Simulation summary

Formula	Symmetry	System	Functional	Remark	Result	measured
trigonal ordered Sn0.5Ge0.5S0.5Se1.5	P3m1, trigonal	neutral Se vacancy defect (Vac_Se) (site 1 of 6), relative to the pure elements, supercell of 36 atoms	DFT (LDA)	doubtful: it includes the strain energy of another functional's geometry	formation energy 1.3 eV	-
RuIr4	I4/m	(110) surface, 8.5 Å film	DFT-HSE06	-	work function 5.1 eV	-
orthorhombic W2MoVS8	Imm2, orthorhombic	As at the S position (As_S) (site 3 of 4), on 1 of 16 sublattice sites	GFN1-xTB (tight binding)	-	density of states within about 0.4 eV of the Fermi level 0.610 states/eV per atom	-
monoclinic PtCd3Ag	Cm, monoclinic	-	DFT-r2SCAN	-	density of states within about 0.4 eV of the Fermi level 0.268 states/eV per atom; energy of mixing from PtAg4 and PtCd4 in the I4/m structure -53.23 meV/atom	-
monoclinic CaAlSiN3 (calcium aluminum silicon nitride)	P2_1, monoclinic	neutral Si vacancy defect (Vac_Si), 36 atoms per supercell	DD-r2SCANH	doubtful	theoretical widest gap near the Fermi level 2.368 eV	undoped CaAlSiN3 (Cmc21): optical gap 5.3 eV (powder, absorption edge, approximate, diffuse reflection)
cubic Ti6SnPb	F4_132, cubic	-	DFT-HSE06	-	theoretical band gap 0.0 eV	-
rhombohedral Ti4CrCN4	R3m, rhombohedral	neutral C vacancy defect (Vac_C), 40 atoms per supercell	DFT-r2SCAN	-	density of states within about 0.4 eV of the Fermi level 0.361 states/eV per atom; spin polarisation near the Fermi level -2.64 %; net spin moment of the cell 9.349 μB; largest spin moment on one atom 2.438 μB	-
(11-20)-oriented rhombohedral YNi4Ga2Al surface	R-3m, rhombohedral	10.0 Å thick film	DFT-HSE06	-	density of states within about 0.2 eV of the Fermi level 0.396 states/eV per atom	-